Computed values

compound  theory  result
ZrIr3(100)/SrO(100) interface  r2SCAN+rVV10  shortest nearest-neighbour distance across the interface 2.24 angstrom; interfacial dipole 3.19 eV
hexagonal C(0001)/SrAs(10-10) interface  r2SCAN+rVV10  shortest nearest-neighbour distance across the interface 2.91 angstrom; interfacial dipole 1.46 eV
TiB2(0001)/Ba4As2O(001) interface, lattice match 3  r2SCAN+rVV10  shortest nearest-neighbour distance across the interface 2.19 angstrom; interfacial dipole 3.16 eV
Fm-3m Ag(111) on P63/mmc WSe2(0001)  r2SCAN+rVV10  shortest nearest-neighbour distance across the interface 2.94 angstrom; interfacial dipole 0.444 eV
Ru(10-10)/TiNiSn(100) interface  r2SCAN+rVV10  shortest nearest-neighbour distance across the interface 2.24 angstrom; interfacial dipole 0.517 eV
WN(10-12)/Ge(100) interface  r2SCAN+rVV10  shortest nearest-neighbour distance across the interface 2.47 angstrom; interfacial dipole -0.00177 eV
P-3m1 Sm2O2Se(01-11) on Fd-3m Ge(100)  r2SCAN+rVV10  shortest nearest-neighbour distance across the interface 2.51 angstrom; interfacial dipole -1.17 eV
Ag(100)/SrTiO3(100) interface  r2SCAN+rVV10  shortest nearest-neighbour distance across the interface 2.43 angstrom; interfacial dipole 0.341 eV
Mo2N(101)/BiTaO4(010) interface  r2SCAN+rVV10  shortest nearest-neighbour distance across the interface 1.83 angstrom; interfacial dipole 0.465 eV
Fm-3m Au(111) on P21/c La2SiO5(10-1), fit 3  r2SCAN+rVV10  shortest nearest-neighbour distance across the interface 2.42 angstrom; interfacial dipole 1.09 eV
Li(110)/TaN(11-20) [P-62m] interface, lattice match 4  r2SCAN+rVV10  shortest nearest-neighbour distance across the interface 1.93 angstrom
F-43m ZnSe(110) on R-3c IrF3(10-14)  r2SCAN+rVV10  shortest nearest-neighbour distance across the interface 1.91 angstrom; interfacial dipole -2.73 eV
Pt(111)/ZnTe(110) interface, lattice match 2  r2SCAN+rVV10  shortest nearest-neighbour distance across the interface 2.47 angstrom; interfacial dipole 1.49 eV
NbSe2(0001)/MgTiO3(0001) interface  r2SCAN+rVV10  shortest nearest-neighbour distance across the interface 2.74 angstrom; interfacial dipole -0.277 eV
LaNi2(100)/CaS(100) interface  r2SCAN+rVV10  shortest nearest-neighbour distance across the interface 2.25 angstrom; interfacial dipole 1.09 eV
NiAl(110)/SrTiO3(110) interface  r2SCAN+rVV10  shortest nearest-neighbour distance across the interface 1.81 angstrom; interfacial dipole 0.832 eV
P63/mmc C(0001) on R-3 Y6WO12(10-11)  r2SCAN+rVV10  shortest nearest-neighbour distance across the interface 2.99 angstrom; interfacial dipole -0.480 eV
Ta(110)/rhombohedral Ga2O3(01-12) interface, lattice match 2  r2SCAN+rVV10  shortest nearest-neighbour distance across the interface 2.05 angstrom; interfacial dipole 1.10 eV
NiAl(110)/CaO(100) interface  r2SCAN+rVV10  shortest nearest-neighbour distance across the interface 1.88 angstrom; interfacial dipole 2.57 eV
TiAl(101)/Sb2TeSe2(0001) interface  r2SCAN+rVV10  shortest nearest-neighbour distance across the interface 2.70 angstrom
fcc Co(111)/Rb2TeCl6(111) interface  r2SCAN+rVV10  shortest nearest-neighbour distance across the interface 2.31 angstrom; interfacial dipole 0.529 eV
Pb(100)/ferroelectric orthorhombic HfO2(100) interface  r2SCAN+rVV10  shortest nearest-neighbour distance across the interface 2.92 angstrom; interfacial dipole -0.642 eV
Ni(110)/B(11-20) interface, lattice match 3  r2SCAN+rVV10  shortest nearest-neighbour distance across the interface 1.91 angstrom; interfacial dipole 0.164 eV
Fm-3m Al(100) on I4/mmm Ba2ZrO4(001)  r2SCAN+rVV10  shortest nearest-neighbour distance across the interface 1.79 angstrom; interfacial dipole 3.04 eV